| Compound | Symmetry | Method | Remark | Result |
|---|---|---|---|---|
| rhombohedral CrGeF6 | R-3, no. 148 | HSE | - | direction-averaged hole mass m_h (harmonic mean) 2.379 m_0; largest local magnetic moment (spin contribution) 3.684 μB |
| ScHfNO2 | I212121 | r²SCAN | - | direction-averaged hole mass m_h (harmonic mean) 0.951 m_0 |
| rhombohedral MgZn3Ge2O8 | R-3m, no. 166 | HSE | - | direction-averaged hole mass m_h (harmonic mean) 1.172 m_0; mixing energy relative to Mg2GeO4 and Zn2GeO4 in the Fd-3m structure -2.201 meV atom⁻¹ |
| Cs2SrSn2SeS3 | Cm | GGA-PBEsol | doubtful | direction-averaged hole mass m_h (harmonic mean) 0.614 m_0 |
| rhombohedral ordered Mg0.4Zn0.6O | R3m, no. 160 | GGA-PBEsol | - | direction-averaged hole mass m_h (harmonic mean) 0.799 m_0; shear modulus (VRH average) 41.96 GPa; aggregate Young's modulus Y (VRH) 114.0 GPa; elastic stiffness constant C11 212.9 GPa; elastic stiffness constant C12 105.8 GPa |
| rhombohedral Pb4CdSe2Te3 | R3m, no. 160 | GGA-PBEsol | - | direction-averaged hole mass m_h (harmonic mean) 0.179 m_0; shear modulus (VRH average) 21.61 GPa; aggregate Young's modulus Y (VRH) 56.75 GPa; elastic stiffness constant C11 78.92 GPa; elastic stiffness constant C12 34.18 GPa |
| KInCl4 | I-4 | MS2 | - | direction-averaged hole mass m_h (harmonic mean) 1.534 m_0 |
| triclinic Pb3Sn3Se4S2 | P1, no. 1 | LDA | doubtful: the gap is so narrow that the bands may be inverted | direction-averaged hole mass m_h (harmonic mean) 0.240 m_0 |
| orthorhombic Mg2CdZnTe4 | Pmm2, no. 25 | WC | - | direction-averaged hole mass m_h (harmonic mean) 0.290 m_0; mixing energy relative to Cd3ZnTe4 and Mg3ZnTe4 in the Pmm2 structure 0.669 meV atom⁻¹ |
| monoclinic ordered Ba0.25Sr0.75C2 | C2, no. 5 | r²SCAN+D3(BJ)-ATM | doubtful | direction-averaged hole mass m_h (harmonic mean) 3.859 m_0 |
| Rb4AuHCl2 | P2/m | r²SCAN+D3(BJ)-ATM | doubtful | direction-averaged hole mass m_h (harmonic mean) 3.920 m_0 |
| Al5NP3As | R3m | MS0 | - | direction-averaged hole mass m_h (harmonic mean) 0.380 m_0 |
| orthorhombic Pb4O2F2IBr | Cmm2, no. 35 | r²SCAN | - | direction-averaged hole mass m_h (harmonic mean) 1.371 m_0; maximum zone-centre vibrational frequency of the computational cell 432.4 cm-1; mixing energy relative to Pb2OFI and Pb2OFBr in the Cmme structure 4.258 meV atom⁻¹ |
| monoclinic Cs3KAg2Sb2 | Pm, no. 6 | r²SCAN | - | direction-averaged hole mass m_h (harmonic mean) 1.830 m_0; maximum zone-centre vibrational frequency of the computational cell 188.0 cm-1; mixing energy relative to K2AgSb and Cs2AgSb in the Cmcm structure 10.31 meV atom⁻¹ |
| rhombohedral NaAlS2 | R-3m, no. 166 | AM05 | doubtful | direction-averaged hole mass m_h (harmonic mean) 0.748 m_0 |
| orthorhombic SrInGaSe4 | I222, no. 23 | rMS-RPBEl | - | direction-averaged hole mass m_h (harmonic mean) 0.821 m_0 |
| Sr2AuP | R-3m | GGA-PBEsol | - | direction-averaged hole mass m_h (harmonic mean) 0.611 m_0; shear modulus (VRH average) 18.85 GPa; aggregate Young's modulus Y (VRH) 47.95 GPa; energy relative to the Fm-3m phase 60.50 meV atom⁻¹; Voigt-Reuss-Hill Poisson ratio ν_VRH 0.272 |
| orthorhombic In2GaAl3Sb6 | C222, no. 21 | BEEF-vdW | - | direction-averaged hole mass m_h (harmonic mean) 0.094 m_0 |
| trigonal Ti3TeO5 | P31m, no. 157 | GFN1-xTB (tight binding) | doubtful: it relaxed to a cell whose proportions differ from the given one's by over 8% | direction-averaged hole mass m_h (harmonic mean) 0.864 m_0 |
| hexagonal Sr2CaI6 | P-62m, no. 189 | LDA | doubtful | direction-averaged hole mass m_h (harmonic mean) 0.737 m_0 |
| monoclinic Li2CdSiS3Te | Cm, no. 8 | MS1 | - | direction-averaged hole mass m_h (harmonic mean) 1.078 m_0 |
| tetragonal ordered Ge0.5Sn0.5S2 | I-4, no. 82 | r²SCAN | - | direction-averaged hole mass m_h (harmonic mean) 0.670 m_0 |
| tetragonal MgHg2Zn2Se5 | I-4m2, no. 119 | TASK | - | direction-averaged hole mass m_h (harmonic mean) 0.321 m_0 |
| hexagonal SrMgNI | P-6m2, no. 187 | GLLB-SC | - | direction-averaged hole mass m_h (harmonic mean) 0.529 m_0 |